According to r2SCAN, an added oxygen atom in amorphous Ta50C25N25 (one simulation cell, energetically preferred site, four Ta atoms at 2.06, 2.07, 2.20 and 2.29 Å, ZPE neglected) (remark: not checked against measurements; a learned potential made the glass) has a ΔE_sol per atom from triplet O2(g) at the lowest-energy site of -3.89 eV. At the RPBE on rescaled r2SCAN geometries level, an added carbon atom in amorphous W2N (in one cell, at the most stable site, with nearby atoms W 2.04, W 2.05, W 2.17, W 2.21, W 2.22, W 2.42 Å away, without zero-point energy) (remark: not checked against measurements; a learned potential made the glass) shows a solution energy at the most stable site (per atom, from diamond) of -0.26 eV. According to r2SCAN, an added oxygen atom in amorphous Al60Ti40 (in one cell, at the most stable site, with nearby atoms Ti 1.95, Ti 1.99, Ti 2.08, Ti 2.14, Ti 2.20 Å away, without zero-point energy) (remark: not checked against measurements; a learned potential made the glass) has a ΔE_sol per atom from triplet O2(g) at the lowest-energy site of -4.99 eV. According to PBEsol on rescaled r2SCAN geometries, an added carbon atom in amorphous Ru50Ta50 (in one cell, at the most stable site, with nearby atoms Ru 2.17, Ta 2.17, Ru 2.18, Ta 2.20, Ta 2.28, Ta 2.31, Ta 2.37 Å away, without zero-point energy) (remark: not checked against measurements; a learned potential made the glass) has a solution energy at the most stable site (per atom, from diamond) of -1.03 eV. At the PBEsol on rescaled r2SCAN geometries level, an added fluorine atom in amorphous W2N (mean of the supercells, without zero-point correction) (remark: not checked against measurements; the glass itself settled at a site, which makes this unsure; a most stable site has a host atom moved to another place, and a lower one may have been missed; a cell of the glass isn't fully settled; a learned potential made the glass) shows a solution energy per atom at the most stable site relative to F2 gas of -2.80 eV. According to r2SCAN, an added oxygen atom in amorphous Mo2C (one simulation cell, energetically preferred site, four Mo atoms at 2.03, 2.05, 2.09 and 2.10 Å, ZPE neglected) (remark: not checked against measurements; a learned potential made the glass) has a ΔE_sol per atom from triplet O2(g) at the lowest-energy site of -2.71 eV. According to RPBE on rescaled r2SCAN geometries, an extra O atom in amorphous Ta75Si25 (in one cell, at the most stable site, with nearby atoms Ta 2.07, Ta 2.11, Ta 2.12, Ta 2.14, Ta 2.15 Å away, without zero-point energy) (remark: not checked against measurements; a learned potential made the glass) has a ΔE_sol per atom from triplet O2(g) at the lowest-energy site of -3.27 eV. According to RPBE on rescaled r2SCAN geometries, an added oxygen atom in amorphous W2C (in one cell, at the most stable site, with nearby atoms W 2.12, W 2.17, W 2.18, W 2.18, W 2.23 Å away, without zero-point energy) (remark: not checked against measurements; a learned potential made the glass) has a ΔE_sol per atom from triplet O2(g) at the lowest-energy site of -1.77 eV.